r²SCAN run on tetragonal ordered Mg₀.₅Zn₀.₅SiP₂ [I4̄] finished: rms thermal displacement of Mg atoms parallel to c at 298 K = 0.108 Å, square root of the mean-square displacement (MSD) of Mg along an axis normal to c at 298 K = 0.097 Å, rms thermal displacement of Zn atoms parallel to c at 298 K = 0.101 Å, square root of the mean-square displacement (MSD) of Zn along an axis normal to c at 298 K = 0.097 Å, rms thermal displacement of Si atoms parallel to c at 298 K = 0.078 Å, square root of the mean-square displacement (MSD) of Si along an axis normal to c at 298 K = 0.080 Å
r²SCAN run on monoclinic Mg₃MoN₄ [C2/m] finished: rms displacement of N along the a axis at 298 K = 0.076 Å, root-mean-square displacement of nitrogen atoms along b at 298 K = 0.071 Å, rms thermal displacement of N atoms parallel to c at 298 K = 0.073 Å
r2SCAN+rVV10 run on orthorhombic BaSrZnP₂ [Cmc2₁] finished: rms displacement of Ba along the a axis at 298 K = 0.098 Å, root-mean-square displacement of barium atoms along b at 298 K = 0.099 Å, rms thermal displacement of Ba atoms parallel to c at 298 K = 0.121 Å, rms displacement of Sr along the a axis at 298 K = 0.090 Å, root-mean-square displacement of strontium atoms along b at 298 K = 0.104 Å, rms thermal displacement of Sr atoms parallel to c at 298 K = 0.089 Å
r2SCAN+rVV10 run on monoclinic Ra₂MgCl₆ [P2₁/c] finished: rms displacement of Cl along the a axis at 298 K = 0.143 Å, root-mean-square displacement of chlorine atoms along b at 298 K = 0.144 Å, rms thermal displacement of Cl atoms parallel to c at 298 K = 0.140 Å
r²SCAN run on chalcopyrite CuGaS₂ finished: rms thermal displacement of Cu atoms parallel to c at 298 K = 0.116 Å, square root of the mean-square displacement (MSD) of Cu along an axis normal to c at 298 K = 0.115 Å, rms thermal displacement of Ga atoms parallel to c at 298 K = 0.087 Å, square root of the mean-square displacement (MSD) of Ga along an axis normal to c at 298 K = 0.089 Å, rms thermal displacement of S atoms parallel to c at 298 K = 0.087 Å, square root of the mean-square displacement (MSD) of S along an axis normal to c at 298 K = 0.086 Å
r²SCAN run on monoclinic OsSbS [P2₁/c] finished: rms displacement of S along the a axis at 298 K = 0.058 Å, root-mean-square displacement of sulfur atoms along b at 298 K = 0.058 Å, rms thermal displacement of S atoms parallel to c at 298 K = 0.058 Å
r2SCAN+rVV10 run on monoclinic Mg(ClO₃)₂·2H₂O [P2₁/c] finished: rms displacement of Mg along the a axis at 298 K = 0.121 Å, root-mean-square displacement of magnesium atoms along b at 298 K = 0.123 Å, rms thermal displacement of Mg atoms parallel to c at 298 K = 0.106 Å, rms displacement of H along the a axis at 298 K = 0.202 Å, root-mean-square displacement of hydrogen atoms along b at 298 K = 0.202 Å, rms thermal displacement of H atoms parallel to c at 298 K = 0.204 Å
r2SCAN+U run on rhombohedral Zn₂CrV₃O₈ [R3̄] finished: rms thermal displacement of O atoms parallel to c at 298 K = 0.068 Å, square root of the mean-square displacement (MSD) of O along an axis normal to c at 298 K = 0.070 Å
r2SCAN+rVV10 run on rhombohedral GaGeS [R3̄m] finished: rms thermal displacement of Ga atoms parallel to c at 298 K = 0.111 Å, square root of the mean-square displacement (MSD) of Ga along an axis normal to c at 298 K = 0.102 Å, rms thermal displacement of Ge atoms parallel to c at 298 K = 0.107 Å, square root of the mean-square displacement (MSD) of Ge along an axis normal to c at 298 K = 0.109 Å, rms thermal displacement of S atoms parallel to c at 298 K = 0.119 Å, square root of the mean-square displacement (MSD) of S along an axis normal to c at 298 K = 0.097 Å
r2SCAN+rVV10 run on monoclinic Ge₂P₂S₆ [Pc] finished: rms displacement of S along the a axis at 298 K = 0.133 Å, root-mean-square displacement of sulfur atoms along b at 298 K = 0.138 Å, rms thermal displacement of S atoms parallel to c at 298 K = 0.133 Å
r2SCAN+rVV10 run on NiPS3 [R-3] finished: rms thermal displacement of Ni atoms parallel to c at 298 K = 0.121 Å, square root of the mean-square displacement (MSD) of Ni along an axis normal to c at 298 K = 0.086 Å, rms thermal displacement of P atoms parallel to c at 298 K = 0.104 Å, square root of the mean-square displacement (MSD) of P along an axis normal to c at 298 K = 0.075 Å, rms thermal displacement of S atoms parallel to c at 298 K = 0.112 Å, square root of the mean-square displacement (MSD) of S along an axis normal to c at 298 K = 0.085 Å
r²SCAN run on monoclinic Ca₂PdNbO₆ [P2₁/m] finished: rms displacement of Nb along the a axis at 298 K = 0.062 Å, root-mean-square displacement of niobium atoms along b at 298 K = 0.059 Å, rms thermal displacement of Nb atoms parallel to c at 298 K = 0.061 Å, rms displacement of O along the a axis at 298 K = 0.083 Å, root-mean-square displacement of oxygen atoms along b at 298 K = 0.083 Å, rms thermal displacement of O atoms parallel to c at 298 K = 0.085 Å
r²SCAN run on K2(HF)4(HF2)F [P21/c] finished: rms displacement of K along the a axis at 298 K = 0.168 Å, root-mean-square displacement of potassium atoms along b at 298 K = 0.166 Å, rms thermal displacement of K atoms parallel to c at 298 K = 0.150 Å, rms displacement of H along the a axis at 298 K = 0.190 Å, root-mean-square displacement of hydrogen atoms along b at 298 K = 0.202 Å, rms thermal displacement of H atoms parallel to c at 298 K = 0.197 Å
r²SCAN run on monoclinic BaBOF₃ [P2₁/c] finished: rms displacement of Ba along the a axis at 298 K = 0.097 Å, root-mean-square displacement of barium atoms along b at 298 K = 0.104 Å, rms thermal displacement of Ba atoms parallel to c at 298 K = 0.085 Å, rms displacement of B along the a axis at 298 K = 0.099 Å, root-mean-square displacement of boron atoms along b at 298 K = 0.093 Å, rms thermal displacement of B atoms parallel to c at 298 K = 0.075 Å
r2SCAN+rVV10 run on monoclinic Ba₂SrAl₂As₄ [C2/m] finished: rms displacement of Ba along the a axis at 298 K = 0.110 Å, root-mean-square displacement of barium atoms along b at 298 K = 0.109 Å, rms thermal displacement of Ba atoms parallel to c at 298 K = 0.114 Å, rms displacement of Sr along the a axis at 298 K = 0.097 Å, root-mean-square displacement of strontium atoms along b at 298 K = 0.092 Å, rms thermal displacement of Sr atoms parallel to c at 298 K = 0.098 Å
r²SCAN run on orthorhombic ordered Mg₀.₅Cd₀.₅PuO₄ [Cmmm] finished: rms displacement of Mg along the a axis at 298 K = 0.087 Å, root-mean-square displacement of magnesium atoms along b at 298 K = 0.080 Å, rms thermal displacement of Mg atoms parallel to c at 298 K = 0.082 Å, rms displacement of Cd along the a axis at 298 K = 0.096 Å, root-mean-square displacement of cadmium atoms along b at 298 K = 0.070 Å, rms thermal displacement of Cd atoms parallel to c at 298 K = 0.076 Å
r2SCAN+U+rVV10 run on tetragonal Cs₂CuMnCl₆ [P4/nmm] finished: rms thermal displacement of Cl atoms parallel to c at 298 K = 0.139 Å, square root of the mean-square displacement (MSD) of Cl along an axis normal to c at 298 K = 0.125 Å
r²SCAN run on triclinic ordered Mn₂Ga₀.₅Al₀.₅ [P1̄] finished: rms displacement of Al along the a axis at 298 K = 0.081 Å, root-mean-square displacement of aluminum atoms along b at 298 K = 0.081 Å, rms thermal displacement of Al atoms parallel to c at 298 K = 0.084 Å
r2SCAN+U run on trigonal NiGeTeO₆ [P3̄1c] finished: rms thermal displacement of O atoms parallel to c at 298 K = 0.072 Å, square root of the mean-square displacement (MSD) of O along an axis normal to c at 298 K = 0.067 Å
r²SCAN run on YGaIrO6 [P-31c] finished: rms thermal displacement of O atoms parallel to c at 298 K = 0.084 Å, square root of the mean-square displacement (MSD) of O along an axis normal to c at 298 K = 0.078 Å
r2SCAN+rVV10 run on tetragonal AgCd₂AlTe₄ [I4̄2m] finished: rms thermal displacement of Te atoms parallel to c at 298 K = 0.131 Å, square root of the mean-square displacement (MSD) of Te along an axis normal to c at 298 K = 0.128 Å
r2SCAN+rVV10 run on rhombohedral CsLaS₂ [R3̄m] finished: rms thermal displacement of Cs atoms parallel to c at 298 K = 0.117 Å, square root of the mean-square displacement (MSD) of Cs along an axis normal to c at 298 K = 0.145 Å, rms thermal displacement of La atoms parallel to c at 298 K = 0.104 Å, square root of the mean-square displacement (MSD) of La along an axis normal to c at 298 K = 0.086 Å, rms thermal displacement of S atoms parallel to c at 298 K = 0.106 Å, square root of the mean-square displacement (MSD) of S along an axis normal to c at 298 K = 0.103 Å
r2SCAN+U+rVV10 run on hexagonal CsNiI₃ [P6₃/mmc] finished: rms thermal displacement of Cs atoms parallel to c at 298 K = 0.210 Å, square root of the mean-square displacement (MSD) of Cs along an axis normal to c at 298 K = 0.174 Å, rms thermal displacement of Ni atoms parallel to c at 298 K = 0.144 Å, square root of the mean-square displacement (MSD) of Ni along an axis normal to c at 298 K = 0.135 Å, rms thermal displacement of I atoms parallel to c at 298 K = 0.157 Å, square root of the mean-square displacement (MSD) of I along an axis normal to c at 298 K = 0.145 Å
r²SCAN run on orthorhombic CuCdVO₄ [Cmcm] finished: rms displacement of V along the a axis at 298 K = 0.077 Å, root-mean-square displacement of vanadium atoms along b at 298 K = 0.081 Å, rms thermal displacement of V atoms parallel to c at 298 K = 0.072 Å, rms displacement of O along the a axis at 298 K = 0.110 Å, root-mean-square displacement of oxygen atoms along b at 298 K = 0.114 Å, rms thermal displacement of O atoms parallel to c at 298 K = 0.090 Å